Calculations on the Mg-Cd-Pt-In compound MgCdPt<sub>2</sub>In<sub>2</sub> (No. 115) (-1% biaxial strain in the (001) plane) with HSEsol yield a density of states within about 0.2 eV of the Fermi energy of 0.413 states/eV per atom and a half-trace of the in-plane stress tensor (compression negative) of -0.355 GPa.
Calculations on the V-Pd compound V<sub>5</sub>Pd (No. 65) (-1.5% uniaxial strain along [001]) with HSE06 hybrid DFT (remark: without LO-TO splitting) yield a maximum zone-center phonon frequency (no LO-TO splitting) of 307 1/cm.
With optB86b-vdW+U, we obtain for Cu4Zn2Sn2Se7S (P1) (at 1.5 GPa) (remark: doubtful: the gap is so narrow that the bands may be crossed or inverted) a calculated band-gap energy of 0.1 eV.
With DFT-LDA, we obtain for Cu<sub>4</sub>ZrS<sub>4</sub> (copper zirconium sulfide) (No. 121) a volume per atom of 17 Å³ per atom.